{"formula": "SrPt", "sg": "Cmcm", "xc": "r2SCAN", "remark": "metallic, and in good metals electrons carry most of the heat", "ratio of bulk to shear moduli (K/G)": 2.13, "longitudinal speed of sound [km s⁻¹]": 3.16, "transverse sound velocity [km s⁻¹]": 1.70, "average elastic wave velocity vm [km s⁻¹]": 1.89, "ΘD [K]": 189, "lower limit of lattice thermal conductivity [W/m-K]": 0.41}
{"formula": "MgSn4Te5", "sg": "#166", "xc": "r²SCAN+rVV10", "ratio of bulk to shear moduli (K/G)": 1.72, "longitudinal speed of sound [km s⁻¹]": 3.71, "transverse sound velocity [km s⁻¹]": 2.12, "average elastic wave velocity vm [km s⁻¹]": 2.36, "ΘD [K]": 224, "lower limit of lattice thermal conductivity [W/m-K]": 0.45}
{"formula": "Hf5TaC4", "sg": "#12", "xc": "r2SCAN", "remark": "metallic, and in good metals electrons carry most of the heat", "ratio of bulk to shear moduli (K/G)": 2.66, "longitudinal speed of sound [km s⁻¹]": 4.75, "transverse sound velocity [km s⁻¹]": 2.38, "average elastic wave velocity vm [km s⁻¹]": 2.67, "ΘD [K]": 327, "lower limit of lattice thermal conductivity [W/m-K]": 0.89}
{"formula": "Rb2CuTaS4", "sg": "#70", "xc": "r²SCAN+rVV10", "ratio of bulk to shear moduli (K/G)": 2.13, "longitudinal speed of sound [km s⁻¹]": 3.04, "transverse sound velocity [km s⁻¹]": 1.63, "average elastic wave velocity vm [km s⁻¹]": 1.82, "ΘD [K]": 180, "lower limit of lattice thermal conductivity [W/m-K]": 0.38}
{"formula": "Sr3Ag4Si4", "sg": "#71", "xc": "r2SCAN", "remark": "metallic, and in good metals electrons carry most of the heat", "ratio of bulk to shear moduli (K/G)": 1.96, "longitudinal speed of sound [km s⁻¹]": 4.48, "transverse sound velocity [km s⁻¹]": 2.47, "average elastic wave velocity vm [km s⁻¹]": 2.75, "ΘD [K]": 289, "lower limit of lattice thermal conductivity [W/m-K]": 0.65}
{"formula": "MgAgAuAl", "sg": "F-43m", "xc": "r2SCAN", "remark": "metallic, and in good metals electrons carry most of the heat", "ratio of bulk to shear moduli (K/G)": 3.06, "longitudinal speed of sound [km s⁻¹]": 4.12, "transverse sound velocity [km s⁻¹]": 1.97, "average elastic wave velocity vm [km s⁻¹]": 2.21, "ΘD [K]": 258, "lower limit of lattice thermal conductivity [W/m-K]": 0.69}
{"formula": "Ta3AuN", "sg": "#63", "xc": "r2SCAN", "remark": "metallic, and in good metals electrons carry most of the heat", "ratio of bulk to shear moduli (K/G)": 2.68, "longitudinal speed of sound [km s⁻¹]": 4.70, "transverse sound velocity [km s⁻¹]": 2.35, "average elastic wave velocity vm [km s⁻¹]": 2.63, "ΘD [K]": 318, "lower limit of lattice thermal conductivity [W/m-K]": 0.86}
{"formula": "Rb2WBr6", "sg": "#12", "xc": "r²SCAN+U+rVV10", "ratio of bulk to shear moduli (K/G)": 3.01, "longitudinal speed of sound [km s⁻¹]": 2.30, "transverse sound velocity [km s⁻¹]": 1.10, "average elastic wave velocity vm [km s⁻¹]": 1.24, "ΘD [K]": 117, "lower limit of lattice thermal conductivity [W/m-K]": 0.25}
{"formula": "WMoSe2S2", "sg": "P-3m1", "xc": "r²SCAN+rVV10", "ratio of bulk to shear moduli (K/G)": 1.42, "longitudinal speed of sound [km s⁻¹]": 3.86, "transverse sound velocity [km s⁻¹]": 2.33, "average elastic wave velocity vm [km s⁻¹]": 2.58, "ΘD [K]": 286, "lower limit of lattice thermal conductivity [W/m-K]": 0.66}
{"formula": "Mg3Si2As4", "sg": "#15", "xc": "r2SCAN", "ratio of bulk to shear moduli (K/G)": 1.75, "longitudinal speed of sound [km s⁻¹]": 5.13, "transverse sound velocity [km s⁻¹]": 2.92, "average elastic wave velocity vm [km s⁻¹]": 3.25, "ΘD [K]": 354, "lower limit of lattice thermal conductivity [W/m-K]": 0.82}
{"formula": "La4CoRu", "sg": "#14", "xc": "r2SCAN", "remark": "metallic, and in good metals electrons carry most of the heat", "ratio of bulk to shear moduli (K/G)": 2.74, "longitudinal speed of sound [km s⁻¹]": 3.23, "transverse sound velocity [km s⁻¹]": 1.60, "average elastic wave velocity vm [km s⁻¹]": 1.80, "ΘD [K]": 170, "lower limit of lattice thermal conductivity [W/m-K]": 0.36}
{"formula": "MgGa2Te2Se2", "sg": "#5", "xc": "r²SCAN+rVV10", "ratio of bulk to shear moduli (K/G)": 1.89, "longitudinal speed of sound [km s⁻¹]": 3.59, "transverse sound velocity [km s⁻¹]": 2.00, "average elastic wave velocity vm [km s⁻¹]": 2.23, "ΘD [K]": 217, "lower limit of lattice thermal conductivity [W/m-K]": 0.45}
{"formula": "Bi3TaO7", "sg": "#2", "xc": "r2SCAN", "ratio of bulk to shear moduli (K/G)": 1.71, "longitudinal speed of sound [km s⁻¹]": 4.01, "transverse sound velocity [km s⁻¹]": 2.30, "average elastic wave velocity vm [km s⁻¹]": 2.56, "ΘD [K]": 309, "lower limit of lattice thermal conductivity [W/m-K]": 0.79}
{"formula": "Ba6Sb3P", "sg": "P21/c", "xc": "r²SCAN+rVV10", "ratio of bulk to shear moduli (K/G)": 2.70, "longitudinal speed of sound [km s⁻¹]": 2.94, "transverse sound velocity [km s⁻¹]": 1.46, "average elastic wave velocity vm [km s⁻¹]": 1.64, "ΘD [K]": 137, "lower limit of lattice thermal conductivity [W/m-K]": 0.26}
{"formula": "ScAuAl", "sg": "#62", "xc": "r2SCAN", "remark": "metallic, and in good metals electrons carry most of the heat", "ratio of bulk to shear moduli (K/G)": 2.32, "longitudinal speed of sound [km s⁻¹]": 4.74, "transverse sound velocity [km s⁻¹]": 2.48, "average elastic wave velocity vm [km s⁻¹]": 2.77, "ΘD [K]": 312, "lower limit of lattice thermal conductivity [W/m-K]": 0.77}
{"formula": "Y2FeCoGe2C", "sg": "Cm", "xc": "r2SCAN", "remark": "metallic, and in good metals electrons carry most of the heat", "ratio of bulk to shear moduli (K/G)": 1.62, "longitudinal speed of sound [km s⁻¹]": 5.49, "transverse sound velocity [km s⁻¹]": 3.20, "average elastic wave velocity vm [km s⁻¹]": 3.55, "ΘD [K]": 417, "lower limit of lattice thermal conductivity [W/m-K]": 1.0}
{"formula": "YSc2Zn3", "sg": "#123", "xc": "r2SCAN", "remark": "metallic, and in good metals electrons carry most of the heat", "ratio of bulk to shear moduli (K/G)": 1.69, "longitudinal speed of sound [km s⁻¹]": 5.10, "transverse sound velocity [km s⁻¹]": 2.93, "average elastic wave velocity vm [km s⁻¹]": 3.26, "ΘD [K]": 359, "lower limit of lattice thermal conductivity [W/m-K]": 0.83}
{"formula": "Ag4S2F3", "sg": "C2/c", "xc": "r2SCAN", "remark": "metallic, and in good metals electrons carry most of the heat", "ratio of bulk to shear moduli (K/G)": 8.88, "longitudinal speed of sound [km s⁻¹]": 3.43, "transverse sound velocity [km s⁻¹]": 1.07, "average elastic wave velocity vm [km s⁻¹]": 1.22, "ΘD [K]": 145, "lower limit of lattice thermal conductivity [W/m-K]": 0.49}
{"formula": "ScRhIr2B2", "sg": "#65", "xc": "r2SCAN", "remark": "metallic, and in good metals electrons carry most of the heat", "ratio of bulk to shear moduli (K/G)": 1.98, "longitudinal speed of sound [km s⁻¹]": 6.01, "transverse sound velocity [km s⁻¹]": 3.30, "average elastic wave velocity vm [km s⁻¹]": 3.68, "ΘD [K]": 469, "lower limit of lattice thermal conductivity [W/m-K]": 1.3}
{"formula": "C6H7IO3", "sg": "#4", "xc": "r²SCAN+rVV10", "ratio of bulk to shear moduli (K/G)": 2.10, "longitudinal speed of sound [km s⁻¹]": 3.25, "transverse sound velocity [km s⁻¹]": 1.75, "average elastic wave velocity vm [km s⁻¹]": 1.96, "ΘD [K]": 266, "lower limit of lattice thermal conductivity [W/m-K]": 0.78}
{"formula": "potassium gold(III) chloride", "sg": "#14", "xc": "r²SCAN+rVV10", "ratio of bulk to shear moduli (K/G)": 2.46, "longitudinal speed of sound [km s⁻¹]": 2.53, "transverse sound velocity [km s⁻¹]": 1.30, "average elastic wave velocity vm [km s⁻¹]": 1.45, "ΘD [K]": 144, "lower limit of lattice thermal conductivity [W/m-K]": 0.32}
{"formula": "La2CuAu", "sg": "#26", "xc": "r2SCAN", "remark": "metallic, and in good metals electrons carry most of the heat", "ratio of bulk to shear moduli (K/G)": 3.65, "longitudinal speed of sound [km s⁻¹]": 3.15, "transverse sound velocity [km s⁻¹]": 1.41, "average elastic wave velocity vm [km s⁻¹]": 1.59, "ΘD [K]": 159, "lower limit of lattice thermal conductivity [W/m-K]": 0.38}
{"formula": "Ca4Mg3Zn2", "sg": "#12", "xc": "r2SCAN", "remark": "metallic, and in good metals electrons carry most of the heat", "ratio of bulk to shear moduli (K/G)": 2.47, "longitudinal speed of sound [km s⁻¹]": 4.05, "transverse sound velocity [km s⁻¹]": 2.08, "average elastic wave velocity vm [km s⁻¹]": 2.33, "ΘD [K]": 227, "lower limit of lattice thermal conductivity [W/m-K]": 0.49}
{"formula": "V2W2Mo5", "sg": "#2", "xc": "r2SCAN", "remark": "metallic, and in good metals electrons carry most of the heat", "ratio of bulk to shear moduli (K/G)": 2.25, "longitudinal speed of sound [km s⁻¹]": 6.06, "transverse sound velocity [km s⁻¹]": 3.20, "average elastic wave velocity vm [km s⁻¹]": 3.58, "ΘD [K]": 430, "lower limit of lattice thermal conductivity [W/m-K]": 1.1}
{"formula": "Zn3Rh3O8", "sg": "#166", "xc": "r2SCAN", "remark": "metallic, and in good metals electrons carry most of the heat", "ratio of bulk to shear moduli (K/G)": 3.11, "longitudinal speed of sound [km s⁻¹]": 6.28, "transverse sound velocity [km s⁻¹]": 2.98, "average elastic wave velocity vm [km s⁻¹]": 3.35, "ΘD [K]": 450, "lower limit of lattice thermal conductivity [W/m-K]": 1.4}
{"formula": "KCr5Se8", "sg": "#12", "xc": "r2SCAN", "ratio of bulk to shear moduli (K/G)": 1.68, "longitudinal speed of sound [km s⁻¹]": 4.26, "transverse sound velocity [km s⁻¹]": 2.45, "average elastic wave velocity vm [km s⁻¹]": 2.73, "ΘD [K]": 290, "lower limit of lattice thermal conductivity [W/m-K]": 0.65}
{"formula": "europium stannate", "sg": "#227", "xc": "r2SCAN", "ratio of bulk to shear moduli (K/G)": 1.86, "longitudinal speed of sound [km s⁻¹]": 6.33, "transverse sound velocity [km s⁻¹]": 3.54, "average elastic wave velocity vm [km s⁻¹]": 3.94, "ΘD [K]": 497, "lower limit of lattice thermal conductivity [W/m-K]": 1.3}
{"formula": "CsNaSe", "sg": "P4/nmm", "xc": "r²SCAN+rVV10", "ratio of bulk to shear moduli (K/G)": 2.11, "longitudinal speed of sound [km s⁻¹]": 2.98, "transverse sound velocity [km s⁻¹]": 1.60, "average elastic wave velocity vm [km s⁻¹]": 1.79, "ΘD [K]": 166, "lower limit of lattice thermal conductivity [W/m-K]": 0.34}
{"formula": "C10H10BrO5P", "sg": "P-1", "xc": "r²SCAN+rVV10", "ratio of bulk to shear moduli (K/G)": 2.29, "longitudinal speed of sound [km s⁻¹]": 3.76, "transverse sound velocity [km s⁻¹]": 1.98, "average elastic wave velocity vm [km s⁻¹]": 2.21, "ΘD [K]": 306, "lower limit of lattice thermal conductivity [W/m-K]": 0.93}
{"formula": "antimony(III) sulfide", "sg": "#2", "xc": "r²SCAN+rVV10", "ratio of bulk to shear moduli (K/G)": 1.94, "longitudinal speed of sound [km s⁻¹]": 2.51, "transverse sound velocity [km s⁻¹]": 1.39, "average elastic wave velocity vm [km s⁻¹]": 1.55, "ΘD [K]": 152, "lower limit of lattice thermal conductivity [W/m-K]": 0.32, "expt.": "Sb2S3 (phase not stated): Debye temperature = 310 K (80 K)"}
{"formula": "NaTl", "sg": "Fd-3m", "xc": "r2SCAN", "remark": "metallic, and in good metals electrons carry most of the heat", "ratio of bulk to shear moduli (K/G)": 2.86, "longitudinal speed of sound [km s⁻¹]": 2.20, "transverse sound velocity [km s⁻¹]": 1.08, "average elastic wave velocity vm [km s⁻¹]": 1.21, "ΘD [K]": 121, "lower limit of lattice thermal conductivity [W/m-K]": 0.27}
{"formula": "PbNiCo3O8", "sg": "#12", "xc": "r²SCAN+U", "ratio of bulk to shear moduli (K/G)": 1.81, "longitudinal speed of sound [km s⁻¹]": 5.89, "transverse sound velocity [km s⁻¹]": 3.33, "average elastic wave velocity vm [km s⁻¹]": 3.70, "ΘD [K]": 488, "lower limit of lattice thermal conductivity [W/m-K]": 1.4}